ωB97X-D3(BJ) gives gaseous Cr(CO)5(NH3)⁺ (doublet, cation of: amminepentacarbonylchromium) a highest Hirshfeld spin population on one carbonyl ligand of 0.05 and a Hirshfeld spin population on the ammine ligand of 0.02.